Computed values

the gas-phase reaction SiF4 → SiF3 + F by a collision-limit estimate on CCSD(T)//PBE0-D3(BJ) with Lindemann falloff (remark: not checked against measurements) -> log10(k_max / s⁻¹) at 300 °C in 100 Pa N2, with k_max an upper bound on the rate constant -45.1
gas-phase reaction Al(dmap)Cl2 → Al(dmap)Cl + Cl, dmap: 1-dimethylamino-2-propoxide by a collision-limit estimate on ωB97M(2)//PBE0-D3(BJ) with Lindemann falloff (remark: not checked against measurements) -> log10(k_max / s⁻¹) at 300 °C in 100 Pa N2, with k_max an upper bound on the rate constant -30.7
gas-phase reaction Al(CH3)ClI → AlClI + CH3 by a collision-limit estimate on ωB97M(2)//PBE0-D3(BJ) with Lindemann falloff (remark: not checked against measurements) -> log10(k_max / s⁻¹) at 300 °C in 100 Pa N2, with k_max an upper bound on the rate constant -14.2
the gas-phase reaction AlH2(N(CH3)2) → AlH2(CH3NCH2) + H by a collision-limit estimate on PBE0-D3(BJ) with Lindemann falloff (remark: not checked against measurements) -> log10(k_max / s⁻¹) at 300 °C in 100 Pa N2, with k_max an upper bound on the rate constant -15.6